According to QSGW, Y2Se3 [P-3m1, No. 164] has a strong-absorption edge at α = 10 × 10⁴ cm⁻¹ of 2.989 eV, a spectral reflectance at 589 nm of 25.99 %, a real refractive index (589 nm) of 3.080, a k (589 nm) of 0.000, a real refractive index (193 nm) of 2.230 and a k (193 nm) of 2.131.
According to hybrid DFT (HSE06), Hf6ZnBi2 [P-62m] has a lowest optical phonon frequency at Γ (imaginary shown as negative) of 76.57 cm^-1.